Simulation summary

Calculations on GeSi4C5 (R3m) with DFT-PBE yield an enthalpy of formation of -0.1 eV per atom.
Calculations on GaSn2 (Fm-3m) with DFT (LDA) yield an elastic modulus C11 of 61.13 GPa, an elastic modulus C12 of 50.50 GPa and an elastic modulus C44 of -6.58 GPa.
With SevenNet-l3i5 (machine-learned potential), we obtain for MgZn3O4 (Cm) (-1% uniaxial strain along [001]) a mean atomic volume of 12 Å^3/atom.
With PBE+D3(BJ), we obtain for W₃MoSe₆Te₂ (Pmm2) (sheared by +5.4% between the [010] and [001] axes) a mh* (harmonic average over directions) of 0.969 m_0, a strain energy Es of 4.206 meV per atom and a shear stress τ of 1.012 GPa.